First-principles data

1. In-Ga-O in the amorphous phase (In:Ga at. ratio 1:1), In atom (with a share of the trapped electrons; neighbours O at 2.08, 2.09, 2.16 and 2.20 Å; nearest metal In at 2.93 Å; 2.3 Å from the defect) at an O vacancy (charge 0; the missing O was bonded to 2 In and 1 Ga; nearest metals In at 1.8 Å, In at 2.3 Å, Ga at 3.0 Å, Ga at 3.1 Å and Ga at 3.3 Å): LAK ΔSCF on r2SCAN geometries (remark: not checked against measurements; a learned potential made the glass) In 3d core-level shift (CLS) from the mean In binding energy in the pristine film -0.08 eV
2. In-Ga-Zn oxide (amorphous, 3:2:1 metal atomic ratio), In atom (with a share of the trapped electrons; neighbours O at 2.13, 2.16, 2.22 and 2.26 Å; nearest metal In at 2.80 Å; 2.09 Å from the defect) at an O vacancy holding one H (charge -1; as H on metal; the missing O was bonded to 2 In and 2 Ga; nearest metals Ga at 2.0 Å, In at 2.1 Å, In at 2.2 Å, Ga at 2.2 Å and In at 3.5 Å): r2SCAN ΔSCF (remark: not checked against measurements; a learned potential made the glass; metals trap two of the electrons, and in HSE06 such forms are almost never as stable as charge +1; without the cell's charged background, about 0.2 eV higher per unit of positive charge) In 3d core-level shift (CLS) from the mean In binding energy in the pristine film -0.47 eV
3. In-Ga-O in the amorphous phase (In:Ga at. ratio 2:1), In atom (neighbours O at 2.10, 2.10, 2.12, 2.15, 2.27 and 2.56 Å; nearest metal Ga at 3.29 Å), pristine, quenched model 2: LAK ΔSCF on r2SCAN geometries (remark: not checked against measurements; a learned potential made the glass) In 3d core-level shift (CLS) from the mean In binding energy in the pristine film -0.09 eV
4. amorphous Al2O3 on amorphous In3GaZn2O8, In atom (bonded to 4 O at 2.03 to 2.17 Å; 4.4 Å into the amorphous In3GaZn2O8 from the interface) in a stack: HSE06 ΔSCF (remark: atoms' shifts narrowly missed their lab check; one small model of the interface) In 3d CLS vs. mean BE inside a-In₃GaZn₂O₈ 0.65 eV
5. amorphous In-Zn oxide (In:Zn = 1:1), In atom (with a share of the trapped electrons; neighbours O at 2.04, 2.15, 2.29 and 2.29 Å; nearest metal Zn at 2.96 Å; 1.92 Å from the defect) at an O vacancy (charge 0; the missing O was bonded to 4 In; nearest metals In at 1.9 Å, In at 2.1 Å, In at 2.2 Å, In at 2.4 Å and Zn at 3.5 Å): LAK ΔSCF on r2SCAN geometries (remark: not checked against measurements; a learned potential made the glass; it may ionize in a larger cell) In 3d core-level shift (CLS) from the mean In binding energy in the pristine film -0.70 eV
6. amorphous InGaZnO₄, In atom (neighbours O at 2.09, 2.10, 2.14 and 2.45 Å; H at 1.79 Å; nearest metal Ga at 3.14 Å; 1.79 Å from the defect) at interstitial H (charge -1; as H on metal; nearest metals In at 1.8 Å, Zn at 2.0 Å, Ga at 2.9 Å, Ga at 3.0 Å and Ga at 3.2 Å): r2SCAN ΔSCF (remark: not checked against measurements; a learned potential made the glass; usually not the lowest form at this charge; includes a lasting rearrangement of the glass; without the cell's charged background, about 0.2 eV higher per unit of positive charge) In 3d core-level shift (CLS) from the mean In binding energy in the pristine film -0.14 eV
7. amorphous SiO2 on amorphous InGaZnO4 (model 2), In atom (bonded to 5 O at 2.02 to 2.34 Å; 3.7 Å from the defect's centre; 1.3 Å into the amorphous InGaZnO4 from the interface) at N on O's site with added H (charge +4; spin moment 2 μB; 2.6 Å into the amorphous InGaZnO4 from the interface) in a stack: HSE06 ΔSCF (remark: atoms' shifts narrowly missed their lab check; one small model of the interface; the mean of any spin-split line; includes a wider rearrangement of the stack) In 3d binding energy shift relative to the average inside the defect-free amorphous InGaZnO₄ 1.57 eV
8. In-Ga-Zn oxide (amorphous, 2:1:2 metal atomic ratio), In atom (neighbours O at 2.10, 2.12, 2.13, 2.14 and 2.18 Å; nearest metal Zn at 2.97 Å; 2.17 Å from the defect) at an O vacancy (charge +2; the missing O was bonded to 3 In; nearest metals In at 2.2 Å, In at 2.9 Å, In at 3.0 Å, Zn at 3.1 Å and Ga at 3.6 Å): r2SCAN ΔSCF (remark: not checked against measurements; a learned potential made the glass; without the cell's charged background, about 0.2 eV higher per unit of positive charge) In 3d core-level shift (CLS) from the mean In binding energy in the pristine film 0.44 eV
9. amorphous In-Ga-Zn oxide (In:Ga:Zn = 3:1:1), In atom (with a share of the trapped electrons; neighbours O at 2.13, 2.18 and 2.34 Å; nearest metal Zn at 2.61 Å; 2.87 Å from the defect) at interstitial H (charge -1; as a hydroxyl; nearest metals In at 2.7 Å, In at 2.8 Å, In at 2.9 Å, Ga at 2.9 Å and Zn at 3.1 Å): LAK ΔSCF on r2SCAN geometries (remark: not checked against measurements; a learned potential made the glass; it may ionize in a larger cell; metals trap two of the electrons, and in HSE06 such forms are almost never as stable as charge +1; includes a lasting rearrangement of the glass; without the cell's charged background, about 0.2 eV higher per unit of positive charge) In 3d core-level shift (CLS) from the mean In binding energy in the pristine film -0.67 eV
10. In-Ga-Zn oxide (amorphous, 4:1:1 metal atomic ratio), In atom (neighbours O at 2.02, 2.06, 2.08 and 2.09 Å; nearest metal Ga at 3.24 Å), pristine, quenched model 4: HSE06 ΔSCF on r2SCAN geometries (remark: not checked against measurements; a learned potential made the glass) In 3d core-level shift (CLS) from the mean In binding energy in the pristine film 0.40 eV
11. In-Ga-O in the amorphous phase (In:Ga at. ratio 3:1), In atom (neighbours O at 2.13, 2.16, 2.17, 2.19 and 2.34 Å; H at 1.89 Å; nearest metal Ga at 3.24 Å; 1.89 Å from the defect) at interstitial H (charge -1; as H on metal; nearest metals In at 1.9 Å, In at 2.0 Å, Ga at 2.8 Å, Ga at 3.2 Å and In at 3.4 Å): LAK ΔSCF on r2SCAN geometries (remark: not checked against measurements; a learned potential made the glass; usually not the lowest form at this charge; without the cell's charged background, about 0.2 eV higher per unit of positive charge) In 3d core-level shift (CLS) from the mean In binding energy in the pristine film -0.56 eV
12. In-Ga-Zn oxide (amorphous, 3:1:2 metal atomic ratio), In atom (with a share of the trapped electrons; neighbours O at 2.11, 2.17 and 2.30 Å; nearest metal In at 2.82 Å; 3.38 Å from the defect) at interstitial H (charge -1; as a hydroxyl; nearest metals Zn at 2.2 Å, In at 2.5 Å, In at 2.7 Å, Ga at 3.3 Å and Ga at 3.3 Å): LAK ΔSCF on r2SCAN geometries (remark: not checked against measurements; a learned potential made the glass; the structure isn't a minimum in HSE06; it may ionize in a larger cell; metals trap two of the electrons, and in HSE06 such forms are almost never as stable as charge +1; includes a lasting rearrangement of the glass; without the cell's charged background, about 0.2 eV higher per unit of positive charge) In 3d core-level shift (CLS) from the mean In binding energy in the pristine film 0.00 eV
13. In-Ga-Zn oxide (amorphous, 5:1:3 metal atomic ratio), In atom (neighbours O at 2.04, 2.05, 2.05, 2.24 and 2.51 Å; nearest metal Ga at 3.22 Å; 2.28 Å from the defect) at an O vacancy (charge +2; the missing O was bonded to 3 In and 1 Zn; nearest metals In at 2.3 Å, In at 2.7 Å, Zn at 2.7 Å, In at 2.8 Å and In at 3.4 Å): r2SCAN ΔSCF (remark: not checked against measurements; a learned potential made the glass; includes a lasting rearrangement of the glass; without the cell's charged background, about 0.2 eV higher per unit of positive charge) In 3d core-level shift (CLS) from the mean In binding energy in the pristine film 0.16 eV
14. In-Zn-O in the amorphous phase (In:Zn at. ratio 2:1), In atom (with a share of the trapped electrons; neighbours O at 2.20, 2.21, 2.27, 2.30 and 2.32 Å; nearest metal Zn at 2.91 Å; 2.67 Å from the defect) at interstitial H (charge -1; as a hydroxyl; nearest metals Zn at 2.3 Å, Zn at 2.5 Å, In at 2.7 Å, In at 2.9 Å and In at 2.9 Å): LAK ΔSCF on r2SCAN geometries (remark: not checked against measurements; a learned potential made the glass; it may ionize in a larger cell; metals trap two of the electrons, and in HSE06 such forms are almost never as stable as charge +1; includes a lasting rearrangement of the glass; without the cell's charged background, about 0.2 eV higher per unit of positive charge) In 3d core-level shift (CLS) from the mean In binding energy in the pristine film -0.76 eV
15. In-Ga-Zn oxide (amorphous, 1:2:1 metal atomic ratio), In atom (neighbours O at 2.01, 2.18, 2.25, 2.49 and 2.58 Å; H at 1.82 Å; nearest metal In at 3.04 Å; 1.82 Å from the defect) at an O vacancy holding two H (charge 0; as two H on metals; the missing O was bonded to 3 In; nearest metals In at 2.1 Å, In at 2.1 Å, In at 2.1 Å, Ga at 3.2 Å and Zn at 3.7 Å): LAK ΔSCF on r2SCAN geometries (remark: not checked against measurements; a learned potential made the glass) In 3d core-level shift (CLS) from the mean In binding energy in the pristine film 0.36 eV
16. In-Ga-Zn oxide (amorphous, 4:2:3 metal atomic ratio), In atom (with a share of the trapped electrons; neighbours O at 2.11, 2.19, 2.21 and 2.26 Å; nearest metal In at 2.83 Å; 3.32 Å from the defect) at interstitial H (charge -1; as a hydroxyl; nearest metals Ga at 2.4 Å, Zn at 2.6 Å, Zn at 2.8 Å, In at 2.9 Å and Ga at 3.0 Å): r2SCAN ΔSCF (remark: not checked against measurements; a learned potential made the glass; metals trap two of the electrons, and in HSE06 such forms are almost never as stable as charge +1; without the cell's charged background, about 0.2 eV higher per unit of positive charge) In 3d core-level shift (CLS) from the mean In binding energy in the pristine film -0.36 eV